Calculated properties

With r2SCAN, without spin-orbit coupling, over all directions, we obtain for tetragonal MgCdZn2O4 (space group No. 121) an average electron effective mass of 0.24 m_0.

Calculations on SrRu2B2 (space group Fddd) with r²SCAN yield a ρ of 6.82 g/cm^3, a formation energy with respect to competing phases of 54 meV/atom, a cohesive energy of 5.69 eV atom⁻¹ and an electronic DOS g(EF) of 0.45 per eV per atom.

Calculations on rhombohedral Sc3RhO6 (space group No. 148) with an optimally tuned hybrid (PBE-based) yield a tuned short-range exact-exchange admixture of 19.2 % and a WF spread Ω for the orbital used to tune the hybrid of 2.92 Å².

With HSE, we obtain for triclinic CuSi23O48 (space group No. 1) a computed energy gap of 2.05 eV.